r²SCAN predicts that hexagonal Laves phase Mn2Co3Ge (space group P63/mmc) has a ρ of 7.77 g/cm^3, a decomposition energy (negative if stable) of 77 meV per atom, a cohesive energy E$_{c}$ of 4.25 eV/atom and a DOS at the Fermi level of 0.72 per eV per atom.
When Na2Mo2O7 (Cmce) is measured, the density is 3.53 g/cm³ (orthorhombic). r²SCAN predicts that Na2Mo2O7 (space group Cmce) has a ρ of 3.71 g/cm^3 and a cohesive energy E$_{c}$ of 5.23 eV/atom.
r²SCAN+rVV10 gives Cs$_{2}$HfTe$_{3}$ (space group Cmcm) a ρ of 5.23 g/cm^3, a decomposition energy (negative if stable) of -17 meV per atom and a cohesive energy E$_{c}$ of 3.85 eV/atom.
r²SCAN+rVV10 predicts that Mg$_{3}$C$_{4}$H$_{4}$Cl$_{6}$ (space group P-1) has a ρ of 2.22 g/cm^3, a decomposition energy (negative if stable) of 52 meV per atom and a cohesive energy E$_{c}$ of 4.35 eV/atom.
r²SCAN predicts that N$_{4}$Pa$_{3}$Sb (space group P4/mmm) has a ρ of 10.62 g/cm^3, a decomposition energy (negative if stable) of -91 meV per atom and a cohesive energy E$_{c}$ of 6.97 eV/atom.
As measured, CuB2O4 (I-42d) has a density of 3.86 g/cm³ (powder). r²SCAN+U gives CuB2O4 (space group I-4) a ρ of 4.31 g/cm^3 and a decomposition energy (negative if stable) of 80 meV per atom.
Experiment gives Ge2Th (Cmcm) a density of 8.64 g/cm³ (ZrSi2 type, pycnometry). r²SCAN predicts that Ge$_{2}$Th (space group Cmcm) has a ρ of 8.85 g/cm^3, a decomposition energy (negative if stable) of 23 meV per atom, a cohesive energy E$_{c}$ of 5.22 eV/atom and a DOS at the Fermi level of 0.33 per eV per atom.
r²SCAN predicts that Cu$_{3}$Po$_{3}$SeTa (space group Cm) has a ρ of 8.20 g/cm^3, a decomposition energy (negative if stable) of 206 meV per atom and a cohesive energy E$_{c}$ of 3.59 eV/atom.
r²SCAN gives As$_{11}$Zr$_{10}$ (space group P-6m2) a ρ of 6.52 g/cm^3, a decomposition energy (negative if stable) of 53 meV per atom, a cohesive energy E$_{c}$ of 5.44 eV/atom and a DOS at the Fermi level of 0.37 per eV per atom.
r²SCAN+rVV10 predicts that BO$_{2}$Rb (space group Pnma) has a ρ of 3.41 g/cm^3 and a cohesive energy E$_{c}$ of 5.64 eV/atom.
In experiments on BaO6Ta2 (hexagonal, P6/mmm), the density is 7.65 g/cm³ (experimental density). r²SCAN predicts that BaO$_{6}$Ta$_{2}$ (space group P6$_{3}$/mcm) has a ρ of 7.03 g/cm^3 and a decomposition energy (negative if stable) of 15 meV per atom.
r²SCAN+rVV10 predicts that BrGeSbSe$_{2}$ (space group R-3m) has a ρ of 5.37 g/cm^3, a decomposition energy (negative if stable) of 65 meV per atom and a cohesive energy E$_{c}$ of 3.08 eV/atom.
r²SCAN gives NiSc$_{3}$Si$_{3}$ (space group C2/m) a ρ of 3.96 g/cm^3, a decomposition energy (negative if stable) of -1 meV per atom, a cohesive energy E$_{c}$ of 5.27 eV/atom and a DOS at the Fermi level of 0.47 per eV per atom.
r²SCAN predicts that Co4PtGe (space group Amm2) has a ρ of 11.50 g/cm^3, a cohesive energy E$_{c}$ of 4.76 eV/atom and a DOS at the Fermi level of 0.844 per eV per atom.
r²SCAN predicts that CNi$_{36}$Ti$_{12}$ (space group P4mm) (spin polarization neglected) has a ρ of 8.07 g/cm^3, a cohesive energy E$_{c}$ of 5.11 eV/atom and a DOS at the Fermi level of 0.393 per eV per atom.
r²SCAN predicts that S$_{23}$Zn$_{24}$ (space group Cm) has a ρ of 4.18 g/cm^3, a decomposition energy (negative if stable) of 43 meV per atom and a cohesive energy E$_{c}$ of 3.11 eV/atom.
r²SCAN predicts that GaLiS$_{3}$SiTe (space group P1) has a ρ of 3.31 g/cm^3, a decomposition energy (negative if stable) of 45 meV per atom and a cohesive energy E$_{c}$ of 3.72 eV/atom.
r²SCAN+U gives FeLiO$_{4}$V (space group Imma) a ρ of 4.10 g/cm^3 and a decomposition energy (negative if stable) of 10 meV per atom.
r²SCAN+U predicts that AlMoO$_{3}$ (space group R-3) has a ρ of 5.59 g/cm^3 and a decomposition energy (negative if stable) of 20 meV per atom.
r²SCAN+rVV10 predicts that In$_{12}$Mg$_{2}$PSn$_{10}$Te$_{23}$ (space group Imm2) has a ρ of 6.48 g/cm^3, a decomposition energy (negative if stable) of 57 meV per atom, a cohesive energy E$_{c}$ of 3.10 eV/atom and a DOS at the Fermi level of 0.34 per eV per atom.
r²SCAN+D4 predicts that BiCuLiS$_{4}$Sb (space group Pmn2$_{1}$) has a ρ of 5.04 g/cm^3 and a decomposition energy (negative if stable) of 26 meV per atom.
r²SCAN predicts that SrMgPI (space group P3m1) has a ρ of 3.62 g/cm^3, a decomposition energy (negative if stable) of 118 meV per atom and a cohesive energy E$_{c}$ of 3.37 eV/atom.
Experimentally, CaO4U (R-3m) has a density of 7.45 g/cm³. r²SCAN+rVV10 gives rhombohedral CaO$_{4}$U a ρ of 7.52 g/cm^3 and a cohesive energy E$_{c}$ of 6.79 eV/atom.
r²SCAN gives In$_{2}$O$_{7}$Ru$_{2}$ (space group Fd-3m) a ρ of 7.25 g/cm^3, a decomposition energy (negative if stable) of 49 meV per atom and a cohesive energy E$_{c}$ of 4.83 eV/atom.